r²SCAN+rVV10 run on In4SnTe7 (Pmn2_1) finished: calculated density = 5.38 g/cm3, energy relative to the most stable decomposition products = 37 meV atom⁻¹, cohesive energy = 2.97 eV atom⁻¹
r2SCAN meta-GGA run on Ni3RhGe4 (P2_1/m) finished: calculated density = 8.57 g/cm3, energy relative to the most stable decomposition products = -2 meV atom⁻¹, cohesive energy = 4.71 eV atom⁻¹, DOS at the Fermi level = 0.31 per eV per atom
GGA-PBEsol run on Sc3Ga (P6_3/mmc) finished: calculated density = 4.19 g/cm3, energy relative to the most stable decomposition products = 34 meV atom⁻¹, DOS at the Fermi level = 1.49 per eV per atom
r2SCAN meta-GGA run on zircon-type ScAsO4 (I4_1/amd) finished: calculated density = 4.41 g/cm3, energy relative to the most stable decomposition products = -113 meV atom⁻¹, cohesive energy = 5.48 eV atom⁻¹